## a-InGaZnO₄ at a low density of 5.24 g/cm³, O atom (of a hydroxyl; neighbours In at 2.14 Å (which has 5 O), In at 2.16 Å (5 O), Zn at 2.26 Å (5 O); H at 0.984 Å; 0.98 Å from the defect) at interstitial H (charge +1; as a hydroxyl; nearest metals In at 2.6 Å, Zn at 2.6 Å, Ga at 2.7 Å, In at 2.8 Å and Zn at 2.8 Å)
HSE06 ΔSCF on r2SCAN geometries results
remark: a learned potential made the glass; without the cell's charged background, about 0.2 eV higher per unit of positive charge
core-electron binding energy shift ΔCEBE of O 1s from the O mean in the defect-free film: 1.73 eV

## amorphous In-Ga-Zn-O (In:Ga:Zn = 5:1:6), O atom (neighbours Zn at 1.98 Å (which has 4 O), Zn at 1.98 Å (4 O), Zn at 2.04 Å (4 O), In at 2.09 Å (5 O); 3.14 Å from the defect) at an O vacancy holding one H (charge +1; as H on metal; the missing O was bonded to 1 In, 1 Ga and 1 Zn; nearest metals Zn at 1.8 Å, Ga at 2.0 Å, In at 2.7 Å, Zn at 3.3 Å and Zn at 3.4 Å)
r2SCAN ΔSCF results
remark: not checked against measurements; a learned potential made the glass; without the cell's charged background, about 0.2 eV higher per unit of positive charge
core-electron binding energy shift ΔCEBE of O 1s from the O mean in the defect-free film: 0.03 eV

## hydroxylated α-Al₂O₃(0001) slab carrying 15.3 bridging OH groups per square nanometer of surface, O atom (in C12H27HfO3; bonded to C and Hf; accepting an H bond from O; O-C 1.42 Å, O-Hf 2.00 Å; one of 2 alike) of the adsorbed product of the step O-H* + Hf(OtBu)4 → O-Hf(OtBu)3* + tBuOH, 0.73 nm⁻² coverage
HSE06 ΔSCF on r2SCAN+rVV10 geometries results
remark: not checked against measurements; the product may have lower forms
core-level O 1s binding-energy shift (relative to O bonded to C and Hf in gaseous Hf(OtBu)4): -1.50 eV

## SiO2 on Si(001) under 1.5% biaxial tension, O atom (bonded to 2 Si at 1.63 Å with an angle of 151°; 6.0 Å from the defect's centre; 5.0 Å into the amorphous SiO2 from the interface) at interstitial H (charge +1; 4.7 Å into the amorphous SiO2 from the interface) in a stack
r2SCAN ΔSCF on HSE06 geometries results
remark: atoms' shifts narrowly missed their lab check; one small model of the interface
ΔBE(O 1s) vs. the interior mean of defect-free amorphous SiO₂: 0.56 eV

## amorphous In-Ga-Zn oxide (In:Ga:Zn = 1:3:6), O atom (neighbours Zn at 1.88 Å (which has 5 O), Ga at 1.89 Å (4 O), Zn at 1.92 Å (4 O); 2.42 Å from the defect) at interstitial H (charge -1; as H on metal; nearest metals Ga at 1.6 Å, Zn at 1.9 Å, Ga at 2.5 Å, Zn at 3.2 Å and Zn at 3.5 Å)
r2SCAN ΔSCF results
remark: not checked against measurements; a learned potential made the glass; usually not the lowest form at this charge; without the cell's charged background, about 0.2 eV higher per unit of positive charge
core-electron binding energy shift ΔCEBE of O 1s from the O mean in the defect-free film: -0.89 eV

## α-quartz silica (space group P3₂21), Vac_Si-P_Si, charge -3, atom: O with 1 P at 1.46 Å, 1.5 Å from the defect
r2SCAN ΔSCF results
remark: such values missed their lab check; an unsure alignment
O 1s core-electron binding energy shift (ΔCEBE) relative to the pristine lattice: -3.66 eV
initial-state contribution to the O 1s core-level shift relative to the perfect crystal: -3.41 eV

## monoclinic hafnium oxide (space group P2₁/c), Sn_Hf-Al_Hf, charge -3, atom: O with 1 Al at 1.84 Å, 1 Hf at 2.05 Å and 1 Sn at 2.21 Å, 1.8 Å from the defect
HSE06 ΔSCF on r2SCAN geometries results
remark: such values missed their lab check
O 1s BE shift referenced to the same crystallographic site in the pristine host: -1.32 eV
O 1s XPS chemical shift vs. the mean of all oxygen sites in the defect-free crystal: -1.58 eV

## zircon-type hafnium silicate, Vac_Hf, charge 0, atom: O with 1 O at 1.49 Å, 1 Si at 1.71 Å and 1 Hf at 2.35 Å, 2.3 Å from the defect
HSE06 ΔSCF on r2SCAN geometries results
remark: such values missed their lab check
O 1s core-electron binding energy shift (ΔCEBE) relative to the pristine lattice: 2.44 eV

## ZrO₂ on Si(001) with an interfacial SiO₂ layer, O atom (bonded to 1 Si at 1.64 Å and 1 Zr at 1.96 Å with an angle of 128°; 2.0 Å into the amorphous SiO2 from the SiO2/ZrO2 interface nearest the channel's upper face) in a stack
HSE06 ΔSCF results
remark: atoms' shifts narrowly missed their lab check; one small model of the interface
O 1s binding energy shift with respect to the average peak position within the amorphous SiO₂ on the upper surface of the channel: -0.78 eV

## clean (010)-oriented NiSi surface (Pnma convention, b shorter than a and c), O atom (in CO; bonded to C) of reacted Cr(CO)6 (split into C5CrO5 (on Ni and Si) and CO (on Ni)), 0.89 nm⁻² coverage
r2SCAN ΔSCF on r2SCAN+rVV10 geometries results
remark: not checked against measurements; the thin slab distorts; the surface is metastable, as it has a lower form; other products may be lower
O 1s binding energy shift relative to O bonded to C in gas-phase Cr(CO)₆ (work function of the adsorbate-free surface added): -2.53 eV
O 1s binding-energy shift excluding final-state relaxation, relative to O bound to C in gaseous Cr(CO)₆ and aligned to the vacuum level by adding the adsorbate-free work function: -0.13 eV
O 1s final-state shift (screening part only) vs. C-bonded O in Cr(CO)₆(g), after adding the adsorbate-free surface work function: -2.40 eV

## HZO (space group Pc), Al_Zr, polar orthorhombic phase, Hf and Zr in alternate (001) planes, charge -1, atom: O with 1 Al at 2.04 Å, 2 Hf at 2.09 to 2.22 Å and 1 Zr at 2.37 Å, 2.0 Å from the defect
PBEsol ΔSCF on r2SCAN geometries results
remark: such values missed their lab check
O 1s BE shift referenced to the same crystallographic site in the pristine host: -0.47 eV
O 1s XPS chemical shift vs. the mean of all oxygen sites in the defect-free crystal: -0.25 eV

## bare (111)-oriented copper surface, O atom (in C3H9GeO3; bonded to C and Ge) of reacted Ge(OMe)4 (split into C3H9GeO3 (on Cu) and CH3O (on Cu)), 1.14 nm⁻² coverage
PBEsol ΔSCF on r2SCAN+rVV10 geometries results
remark: not checked against measurements; other products may be lower
core-level O 1s binding-energy shift (relative to O bonded to C and Ge in gaseous Ge(OMe)4, after adding the adsorbate-free surface's work function): -1.48 eV

## bare NiAl(110), O atom (bonded to C and Ti) of intact adsorbed Ti(OMe)4, coverage 1.08 per nm²
r2SCAN ΔSCF on r2SCAN+rVV10 geometries results
remark: not checked against measurements
core-level O 1s binding-energy shift (relative to O bonded to C and Ti in gaseous Ti(OMe)4, after adding the adsorbate-free surface's work function): -0.80 eV
initial-state part of the O 1s shift (relative to O bonded to C and Ti in gaseous Ti(OMe)4, after adding the adsorbate-free surface's work function): 1.36 eV
final-state (screening) part of the O 1s shift (relative to O bonded to C and Ti in gaseous Ti(OMe)4, after adding the adsorbate-free surface's work function): -2.16 eV

## amorphous In-Ga-Zn oxide (In:Ga:Zn = 4:2:3), O atom (of a hydroxyl; neighbours Ga at 1.89 Å (which has 5 O), Zn at 1.93 Å (4 O); H at 0.995 Å; 0.99 Å from the defect) at interstitial H (charge +1; as a hydroxyl; nearest metals Ga at 2.3 Å, Zn at 2.4 Å, Ga at 2.8 Å, In at 3.1 Å and Zn at 3.2 Å)
r2SCAN ΔSCF results
remark: a learned potential made the glass; without the cell's charged background, about 0.2 eV higher per unit of positive charge
core-electron binding energy shift ΔCEBE of O 1s from the O mean in the defect-free film: 1.48 eV

## bare (0001)-oriented cobalt surface, O atom (bonded to 3 Co of the surface) of the adsorbed product of the step MoO2Cl2 → MoOCl2* + O*, 1.19 nm⁻² coverage
RPBE ΔSCF on r2SCAN+rVV10 geometries results
remark: not checked against measurements; the product may have lower forms
O 1s binding energy shift relative to O bonded to Mo in gas-phase MoO₂Cl₂ (work function of the adsorbate-free surface added): -3.99 eV

## Si2N2O (space group Cmc21), P on Si's site next to interstitial H, charge 0, atom: O with 1 P at 1.61 Å and 1 Si at 1.65 Å, 1.6 Å from the defect
r2SCAN ΔSCF results
remark: such values missed their lab check
O 1s core-electron binding energy shift (ΔCEBE) relative to the pristine lattice: 0.15 eV
initial-state contribution to the O 1s core-level shift relative to the perfect crystal: 0.36 eV
final-state contribution to the O 1s core-level shift relative to the perfect crystal: -0.21 eV